Relaxed structures from a DFT study of the aqueous equilibrium [Ce(H2O)8]³⁺ + C6H6NO6³⁻ ⇌ [Ce(C6H6NO6)(H2O)5] + 3 H2O; ligand, in any protonation state: nitrilotriacetate

They can include metastable forms and fragments. Learned potentials proposed many of the starting structures.

A dissolved species (6 C, 1 Ce, 14 H, 1 N and 10 O atoms, doublet), relaxed in B3LYP-D4 in a continuum of water:
32
pbc="F F F"
Ce 0.805 0.246 -0.633
N -1.286 -0.216 1.073
C -2.475 -0.553 0.282
C -2.556 0.233 -1.028
O -1.449 0.658 -1.508
O -3.666 0.375 -1.575
C -0.876 -1.335 1.929
C -0.163 -2.436 1.139
O 0.397 -2.082 0.045
O -0.13 -3.588 1.611
C -1.484 1.017 1.843
C -0.163 1.685 2.232
O 0.841 1.451 1.47
O -0.139 2.441 3.219
H -3.406 -0.422 0.86
H -2.427 -1.614 -0.01
H -1.727 -1.763 2.487
H -0.151 -0.973 2.675
H -2.02 1.747 1.216
H -2.1 0.848 2.744
O 0.671 2.045 -2.545
O 2.965 1.766 -0.784
O 3.02 -1.019 0.015
O 1.352 -1.05 -2.837
H 2.762 2.707 -0.907
H 1.431 -2.012 -2.736
H 1.298 2.007 -3.283
H 2.83 -1.97 0.034
H 3.524 1.731 0.008
H 3.81 -0.919 -0.539
H -0.209 1.918 -2.937
H 0.72 -0.923 -3.563

A dissolved species (6 C, 1 Ce, 12 H, 1 N and 9 O atoms, doublet), relaxed in B3LYP-D4 in a continuum of water:
29
pbc="F F F"
Ce -1.162 0.169 -0.041
N 1.51 -0.218 0.158
C 1.993 0.611 1.27
C 1.288 1.969 1.342
O 0.113 2.031 0.833
O 1.857 2.91 1.921
C 2.101 0.193 -1.122
C 1.233 -0.186 -2.326
O -0.023 -0.326 -2.106
O 1.768 -0.29 -3.442
C 1.713 -1.649 0.418
C 0.663 -2.229 1.371
O -0.474 -1.636 1.399
O 0.941 -3.251 2.021
H 3.086 0.755 1.232
H 1.767 0.103 2.221
H 2.181 1.292 -1.144
H 3.121 -0.207 -1.253
H 2.727 -1.859 0.8
H 1.602 -2.205 -0.527
O -2.342 2.245 -1.074
O -3.191 0.172 1.587
O -2.907 -1.179 -1.409
H -2.236 3.078 -0.587
H -3.292 2.175 -1.258
H -3.324 -0.629 2.12
H -4.07 0.398 1.242
H -3.855 -1.02 -1.271
H -2.788 -1.215 -2.372

A dissolved species (6 C, 1 Ce, 10 H, 1 N and 8 O atoms, doublet), relaxed in B3LYP-D4 in a continuum of water:
26
pbc="F F F"
Ce 0.493 0.53 1.316
N -0.447 -0.082 -1.152
C 0.695 0.024 -2.068
C 1.986 -0.527 -1.454
O 2.06 -0.51 -0.173
O 2.896 -0.913 -2.206
C -1.493 0.901 -1.461
C -1.166 2.302 -0.936
O -0.391 2.364 0.088
O -1.69 3.288 -1.478
C -0.981 -1.45 -1.104
C -1.635 -1.785 0.238
O -1.208 -1.133 1.26
O -2.49 -2.683 0.288
H 0.497 -0.469 -3.036
H 0.89 1.087 -2.28
H -1.71 0.947 -2.542
H -2.425 0.603 -0.956
H -1.689 -1.644 -1.928
H -0.152 -2.165 -1.218
O -0.353 0.388 3.769
O 2.707 0.532 2.692
H -0.794 -0.438 4.028
H 0.263 0.59 4.492
H 3.467 0.12 2.25
H 2.671 0.124 3.572

A dissolved species (6 C, 1 Ce, 14 H, 1 N and 10 O atoms, doublet), relaxed in B3LYP-D4 in a continuum of water:
32
pbc="F F F"
Ce 0.789 0.279 -0.656
N -1.234 -0.263 1.107
C -2.446 -0.583 0.343
C -2.579 0.244 -0.937
O -1.493 0.689 -1.446
O -3.708 0.398 -1.438
C -0.782 -1.41 1.902
C -0.107 -2.478 1.036
O 0.396 -2.079 -0.07
O -0.048 -3.647 1.461
C -1.424 0.934 1.935
C -0.103 1.623 2.288
O 0.866 1.453 1.469
O -0.052 2.338 3.305
H -3.358 -0.479 0.956
H -2.401 -1.633 0.014
H -1.605 -1.862 2.484
H -0.022 -1.073 2.624
H -2.007 1.675 1.364
H -1.992 0.714 2.855
O 0.576 2.136 -2.508
O 2.932 1.819 -0.822
O 3.005 -0.993 -0.071
O 1.247 -0.98 -2.9
H 2.731 2.767 -0.867
H 1.085 -1.936 -2.86
H 1.172 2.104 -3.272
H 3.794 -0.88 -0.624
H 3.541 1.726 -0.073
H 2.815 -1.945 -0.076
H -0.319 2.007 -2.864
H 0.728 -0.666 -3.658

A dissolved species (6 C, 1 Ce, 16 H, 1 N and 11 O atoms, doublet), relaxed in B3LYP-D4 in a continuum of water:
35
pbc="F F F"
Ce -0.098 -0.588 1.078
N 0.023 0.423 -1.528
C -0.256 -0.786 -2.327
C -1.437 -1.601 -1.795
O -1.581 -1.617 -0.523
O -2.146 -2.238 -2.594
C -0.948 1.468 -1.924
C -0.759 2.838 -1.251
O -0.837 2.898 0.023
O -0.573 3.828 -1.987
C 1.406 0.867 -1.748
C 2.439 -0.033 -1.064
O 3.618 0.012 -1.463
O 2.03 -0.754 -0.091
H -0.416 -0.535 -3.389
H 0.612 -1.461 -2.277
H -1.959 1.11 -1.674
H -0.905 1.618 -3.016
H 1.541 1.866 -1.305
H 1.647 0.954 -2.822
O -2.108 0.972 1.283
O 0.448 -3.136 1.253
O 1.516 -0.86 3.121
O -1.674 -1.596 2.905
O 1.039 1.702 1.529
H -1.736 1.778 0.816
H 1.397 -3.333 1.209
H 1.519 -1.745 3.518
H 0.954 1.996 2.449
H -1.313 -2.323 3.437
H 0.442 2.293 1.004
H 2.446 -0.675 2.911
H 0.054 -3.626 0.513
H -2.06 -0.976 3.544
H -2.328 1.259 2.183

A dissolved species (6 C, 1 Ce, 10 H, 1 N and 8 O atoms, doublet), relaxed in B3LYP-D4 in a continuum of water:
26
pbc="F F F"
Ce 0.792 -0.688 1.056
N -0.41 0.708 -0.931
C -0.906 -0.289 -1.889
C -1.469 -1.534 -1.198
O -1.004 -1.798 -0.029
O -2.294 -2.24 -1.799
C -1.51 1.475 -0.329
C -1.174 1.996 1.071
O -0.32 1.314 1.746
O -1.767 3 1.5
C 0.604 1.587 -1.526
C 1.994 0.946 -1.574
O 2.24 0.05 -0.686
O 2.816 1.345 -2.413
H -1.659 0.134 -2.575
H -0.066 -0.642 -2.509
H -2.381 0.813 -0.198
H -1.832 2.308 -0.976
H 0.712 2.486 -0.898
H 0.313 1.931 -2.534
O 1.48 -3.166 1.357
O 1.194 -0.75 3.626
H 2.087 -3.402 2.076
H 1.152 -1.611 4.073
H 0.763 -3.82 1.4
H 0.644 -0.154 4.159

A dissolved species (6 C, 1 Ce, 10 H, 1 N and 8 O atoms, doublet), relaxed in B3LYP-D4 in a continuum of water:
26
pbc="F F F"
Ce 1.427 -0.458 -0.099
N -1.053 0.623 0.027
C -1.044 1.628 1.1
C 0.28 2.393 1.184
O 1.324 1.775 0.762
O 0.292 3.526 1.691
C -1.961 -0.491 0.329
C -1.362 -1.472 1.341
O -0.079 -1.522 1.397
O -2.121 -2.189 2.012
C -1.342 1.23 -1.279
C -0.745 0.441 -2.447
O 0.295 -0.266 -2.184
O -1.248 0.556 -3.575
H -1.158 1.121 2.071
H -1.885 2.336 1.006
H -2.133 -1.073 -0.591
H -2.946 -0.14 0.681
H -0.874 2.226 -1.323
H -2.425 1.375 -1.436
O 3.9 -0.708 0.603
O 1.717 -2.952 -0.762
H 4.414 0.085 0.826
H 1.81 -3.586 -0.034
H 4.502 -1.274 0.094
H 2.416 -3.183 -1.395

A dissolved species (6 C, 1 Ce, 16 H, 1 N and 11 O atoms, doublet), relaxed in B3LYP-D4 in a continuum of water:
35
pbc="F F F"
Ce 0.532 0.122 -0.787
N -1.116 -0.127 1.415
C -2.459 -0.394 0.885
C -2.791 0.488 -0.322
O -1.8 0.93 -0.996
O -3.988 0.688 -0.605
C -0.592 -1.27 2.169
C -0.168 -2.429 1.26
O 0.081 -2.143 0.039
O -0.054 -3.565 1.759
C -1.095 1.109 2.21
C 0.202 1.911 2.08
O 0.843 1.794 0.98
O 0.529 2.673 3.01
H -3.238 -0.283 1.659
H -2.509 -1.433 0.524
H -1.313 -1.637 2.921
H 0.312 -0.955 2.713
H -1.883 1.785 1.845
H -1.313 0.915 3.273
O 0.457 1.637 -2.938
O 2.773 1.622 -1.034
O 2.509 -0.713 0.797
O -0.71 -1.172 -2.785
O 2.236 -1.236 -2.273
H 2.851 2.159 -1.838
H 2.015 -1.262 -3.217
H -1.628 -0.858 -2.758
H -0.421 1.661 -3.349
H 3.318 -0.197 0.654
H 2.597 2.256 -0.318
H -0.767 -2.12 -2.586
H 2.763 -1.634 0.627
H 0.685 2.567 -2.779
H 3.141 -0.889 -2.235

A dissolved species (6 C, 1 Ce, 14 H, 1 N and 10 O atoms, doublet), relaxed in B3LYP-D4 in a continuum of water:
32
pbc="F F F"
Ce 0.199 0.973 -0.338
N -0.547 -1.407 0.795
C -1.828 -1.17 1.473
C -1.855 0.177 2.201
O -1.081 1.088 1.744
O -2.644 0.331 3.152
C 0.486 -1.838 1.746
C 1.897 -1.396 1.353
O 1.989 -0.339 0.638
O 2.87 -2.041 1.787
C -0.684 -2.342 -0.326
C -1.379 -1.704 -1.533
O -1.321 -0.428 -1.62
O -1.92 -2.445 -2.373
H -2.634 -1.126 0.724
H -2.082 -1.984 2.173
H 0.296 -1.365 2.722
H 0.464 -2.928 1.91
H 0.32 -2.638 -0.669
H -1.215 -3.265 -0.035
O -0.552 3.44 0.236
O 2.31 2.533 -0.39
O 1.734 -0.043 -2.241
O -0.338 2.281 -2.557
H 0.308 2.965 -2.795
H -1 3.92 -0.478
H 2.629 -0.251 -1.93
H 1.858 0.488 -3.042
H 2.22 3.336 0.147
H 3.12 2.104 -0.072
H -0.409 1.718 -3.345
H -1.211 3.357 0.945

A dissolved species (6 C, 1 Ce, 12 H, 1 N and 9 O atoms, doublet), relaxed in B3LYP-D4 in a continuum of water:
29
pbc="F F F"
Ce -1.01 0.368 -0.497
N 1.154 -0.621 0.801
C 0.665 -1.321 1.996
C -0.64 -2.081 1.742
O -1.391 -1.629 0.807
O -0.925 -3.048 2.47
C 1.83 -1.538 -0.126
C 1.815 -1.036 -1.573
O 0.858 -0.247 -1.897
O 2.686 -1.447 -2.36
C 2.01 0.52 1.155
C 1.207 1.753 1.576
O 1.74 2.596 2.317
O 0.028 1.861 1.083
H 1.425 -2.004 2.413
H 0.433 -0.58 2.777
H 1.293 -2.5 -0.136
H 2.867 -1.75 0.188
H 2.586 0.826 0.267
H 2.741 0.258 1.939
O -2.993 1.923 0.142
O -2.647 -0.624 -2.266
O -0.828 2.234 -2.318
H -3.278 -0.03 -2.703
H -0.359 1.987 -3.131
H -3.692 2.07 -0.514
H -2.771 2.804 0.484
H -3.16 -1.411 -2.022
H -1.645 2.667 -2.613

A dissolved species (6 C, 1 Ce, 10 H, 1 N and 8 O atoms, doublet), relaxed in B3LYP-D4 in a continuum of water:
26
pbc="F F F"
Ce -0.111 0.24 -1.491
N 0.033 -0.224 1.164
C 1.393 -0.685 1.474
C 2.462 -0.03 0.596
O 2.081 0.374 -0.563
O 3.63 0.033 1.011
C -0.276 1.052 1.823
C -1.375 1.838 1.102
O -1.512 1.608 -0.157
O -2.034 2.676 1.735
C -0.969 -1.254 1.47
C -1.032 -2.343 0.394
O -0.649 -2.002 -0.782
O -1.483 -3.461 0.692
H 1.463 -1.765 1.266
H 1.642 -0.546 2.54
H -0.548 0.913 2.884
H 0.619 1.693 1.8
H -1.969 -0.791 1.489
H -0.804 -1.71 2.461
O -1.18 -0.782 -3.608
O 0.86 2.077 -3.055
H 0.234 2.718 -3.429
H -0.845 -0.49 -4.472
H -1.211 -1.752 -3.657
H 1.582 2.612 -2.685

A dissolved species with 12 outer waters (6 C, 1 Ce, 40 H, 1 N and 23 O atoms, doublet), relaxed in B3LYP-D4 in a continuum of water:
71
pbc="F F F"
Ce 0.548 0.541 0.565
N -1.267 0.106 2.634
C -2.508 -0.312 1.97
C -2.792 0.513 0.719
O -1.847 1.258 0.295
O -3.896 0.387 0.148
C -0.693 -0.971 3.443
C -0.098 -2.085 2.584
O 0.174 -1.798 1.371
O 0.12 -3.199 3.105
C -1.463 1.335 3.415
C -0.32 2.345 3.319
O 0.427 2.289 2.28
O -0.214 3.207 4.211
H -3.381 -0.269 2.647
H -2.418 -1.356 1.637
H -1.427 -1.404 4.147
H 0.133 -0.564 4.046
H -2.344 1.873 3.032
H -1.672 1.115 4.475
O 0.555 2.126 -1.505
O 2.793 2.036 0.456
O 2.406 -0.063 2.295
O -0.515 -0.762 -1.428
O 2.495 -0.666 -0.896
H 3.065 2.132 -0.483
H 2.284 -0.593 -1.854
H -1.377 -0.416 -1.766
H -0.173 2.217 -2.163
H 3.107 0.561 2.048
H 2.562 2.931 0.746
H -0.664 -1.736 -1.328
H 2.833 -0.958 2.313
H 1.409 2.15 -1.987
H 3.368 -0.263 -0.781
O 2.082 -3.252 0.084
H 2.366 -2.459 -0.42
H 1.287 -2.899 0.552
O -1.714 2.555 -2.994
H -1.744 3.089 -3.802
H -2.024 3.143 -2.256
O 3.506 -2.558 2.335
H 4.459 -2.558 2.163
H 3.092 -2.922 1.512
O 0.298 4.293 0.267
H 0.331 3.756 1.085
H 0.484 3.625 -0.429
O -1.204 -3.386 -1.458
H -0.473 -3.967 -1.719
H -1.688 -3.181 -2.298
O -0.24 -3.599 5.792
H -0.112 -3.45 4.822
H 0.324 -4.358 6.002
O -2.367 3.758 -0.647
H -1.533 4.163 -0.325
H -2.298 2.837 -0.294
O 1.298 -0.55 -3.399
H 1.333 0.366 -3.713
H 0.558 -0.567 -2.734
O -2.463 -2.416 -3.7
H -2.666 -1.528 -3.336
H -1.674 -2.28 -4.276
O -2.918 0.114 -2.486
H -2.585 0.997 -2.767
H -3.399 0.273 -1.643
O 3.196 2.198 -2.308
H 3.596 1.431 -2.746
H 3.604 2.975 -2.722
O -0.13 -2.133 -5.187
H -0.227 -1.666 -6.03
H 0.436 -1.546 -4.631

A dissolved species with 12 outer waters (6 C, 1 Ce, 40 H, 1 N and 23 O atoms, doublet), relaxed in B3LYP-D4 in a continuum of water:
71
pbc="F F F"
Ce 0.28 0.442 -0.545
N -1.429 0.462 1.714
C -2.79 0.305 1.193
C -3.013 1.09 -0.091
O -1.988 1.542 -0.689
O -4.183 1.2 -0.535
C -1.018 -0.691 2.517
C -0.722 -1.922 1.663
O -0.507 -1.725 0.422
O -0.676 -3.036 2.225
C -1.276 1.723 2.45
C 0.09 2.373 2.251
O 0.671 2.192 1.141
O 0.55 3.102 3.168
H -3.56 0.581 1.936
H -2.969 -0.749 0.933
H -1.763 -0.952 3.29
H -0.081 -0.447 3.041
H -2 2.459 2.067
H -1.488 1.6 3.524
O 0.477 2.072 -2.643
O 2.606 1.847 -0.906
O 2.016 -0.441 1.074
O -1.131 -0.725 -2.523
O 1.83 -1.101 -2.063
H 2.246 2.402 -1.621
H 1.661 -0.816 -2.986
H -2.091 -0.528 -2.668
H 0.646 1.483 -3.41
H 2.772 0.13 1.357
H 2.618 2.407 -0.113
H -1.041 -1.69 -2.389
H 2.391 -1.334 0.866
H -0.39 2.504 -2.836
H 2.783 -0.905 -1.89
O -2.065 3.085 -2.884
H -2.551 2.637 -3.592
H -2.204 2.517 -2.082
O 3.22 3.531 2.87
H 3.351 4.247 2.231
H 2.234 3.437 2.95
O 1.263 -4.776 1.358
H 0.502 -4.204 1.624
H 0.969 -5.233 0.537
O 0.715 -0.069 -4.388
H -0.104 -0.374 -3.926
H 0.613 -0.291 -5.324
O -0.655 3.342 5.623
H -0.227 3.256 4.737
H -0.089 3.958 6.111
O -3.719 0.003 -3.026
H -4.342 -0.73 -3.141
H -4.022 0.471 -2.215
O -0.018 -3.23 -1.748
H -0.238 -2.86 -0.856
H 0.789 -2.726 -1.978
O 0.451 -5.837 -1.102
H 1.204 -6.176 -1.609
H 0.307 -4.915 -1.438
O 2.998 -2.898 0.426
H 2.897 -2.922 -0.537
H 2.379 -3.599 0.763
O -6.315 0.01 0.725
H -5.546 0.443 0.279
H -7.081 0.256 0.186
O 4.099 1.114 1.913
H 3.8 2.006 2.225
H 4.675 1.293 1.155
O 4.348 -0.218 -1.413
H 4.946 -0.034 -2.153
H 3.895 0.635 -1.228
